Calculated properties

InMe3 adsorbed on zinc-blende ZnS(110), with one H2S for each top Zn, a third of them split into SH and H, intact molecule, surface coverage 0.82 nm^-2 | r2SCAN+rVV10 | net Bader charge of the adsorbate: -0.08 e | adsorption-induced change in vacuum level, ΔE_vac: 0.29 eV
CHCHCCCHCHCC adsorbed on Rh(100) | rev-vdW-DF2 | net Bader charge of the adsorbate: -0.97 e | ΔΦ (after minus before adsorption) at one adsorbate per 1.16 nm²: -0.70 eV | highest adsorbate normal-mode frequency (harmonic approximation): 3078 1/cm
adsorbed SiH2I2 on rutile TiO2(110) after chlorination to 2.6 terminal plus 2.6 bridging Cl per nm², intact molecule, surface coverage 0.87 nm^-2 | r2SCAN+rVV10 | net Bader charge of the adsorbate: 0.11 e | adsorption-induced change in vacuum level, ΔE_vac: -0.37 eV
SiH2Cl adsorbed on Si-terminated TaSi2(10-12) precovered with 15.7 F per nm², 1.53 nm² cell | rev-vdW-DF2 (remark: the surface itself rearranges; the layer rearranges into a lower form than its reference; the layer has a lower arrangement that the search missed; the search may have missed a lower arrangement of the layer; may include a further rebuilding of the surface) | net Bader charge of the adsorbate: 0.14 e | ΔΦ_ads: 0.01 eV | highest adsorbate normal-mode frequency (harmonic approximation): 2197 1/cm
Mo(acac)3 adsorbed on Mo(110) precovered with 4.6 CH3 per nm², 1.75 nm² cell, acac: acetylacetonate | rev-vdW-DF2 | net Bader charge of the adsorbate: -2.33 e | ΔΦ_ads: -0.57 eV | highest adsorbate normal-mode frequency (harmonic approximation): 3088 1/cm
SiFN(CH3)2 bound to the Si-terminated (210) face of HfSi (unit cell with b < c < a) | rev-vdW-DF2 | net Bader charge of the adsorbate: -0.40 e | ΔΦ (after minus before adsorption) at one adsorbate per 1.07 nm²: -0.22 eV | highest adsorbate normal-mode frequency (harmonic approximation): 3015 1/cm
N2_ad on the Si-terminated (112) facet of tetragonal WSi2 in the presence of 14.5 preadsorbed silicon atoms per nm², cell cross-section 1.24 nm^2 | rev-vdW-DF2 (remark: the surface itself rearranges; the layer rearranges into a lower form than its reference; an adsorbed state may be short-lived; the search may have missed a lower arrangement of the layer) | net Bader charge of the adsorbate: -0.03 e | ΔΦ_ads: 0.04 eV | highest adsorbate normal-mode frequency (harmonic approximation): 2336 1/cm
Rh(cyclo[CCHCHCHCH]) adsorbed on Al/Rh-terminated RhAl(110) precovered with 4.9 AlCl per nm², cell cross-section 1.01 nm^2 | rev-vdW-DF2 (remark: an adsorbed state may be short-lived) | net Bader charge of the adsorbate: -1.87 e | ΔΦ_ads: -0.82 eV | highest adsorbate normal-mode frequency (harmonic approximation): 3150 1/cm
CH3CH2OH adsorbed on Ru(0001) already carrying 11.8 F adatoms per square nanometre, cell cross-section 1.02 nm^2 | rev-vdW-DF2 | net Bader charge of the adsorbate: 0.25 e | ΔΦ_ads: -0.83 eV | highest adsorbate normal-mode frequency (harmonic approximation): 3062 1/cm
SiHCl3 adsorbed on Co/Si-terminated CoSi(100) precovered with 1.9 (Cp) per nm², 1.56 nm² cell | rev-vdW-DF2 | net Bader charge of the adsorbate: -0.04 e | ΔΦ_ads: -0.07 eV | highest adsorbate normal-mode frequency (harmonic approximation): 2199 1/cm
GeH4 adsorbed on the hydroxylated (110) surface of rutile SnO2 carrying 4.7 terminal and 4.7 bridging OH per nm², intact molecule, surface coverage 0.78 nm^-2 | r2SCAN+rVV10 | net Bader charge of the adsorbate: 0.01 e | adsorption-induced change in vacuum level, ΔE_vac: 0.04 eV
atomic H adsorbed on Si-terminated IrSi(011) (axes b < a < c) precovered with 8.3 I per nm², cell cross-section 1.57 nm^2 | rev-vdW-DF2 | net Bader charge of the adsorbate: -0.05 e | ΔΦ_ads: -0.02 eV | highest adsorbate normal-mode frequency (harmonic approximation): 2126 1/cm